Calculated properties

1. HgBeS₂ [I4̄2d, #122]: r²SCAN magnetization M 0.00 Bohr magnetons per atom
2. antiperovskite Ni₃CuN: r²SCAN magnetization M 0.20 Bohr magnetons per atom
3. MgGaAlSe₄ [I4̄, #82]: r²SCAN+rVV10 magnetization M 0.00 Bohr magnetons per atom
4. Sc₂Ru [I4/mcm, #140]: r²SCAN magnetization M 0.00 Bohr magnetons per atom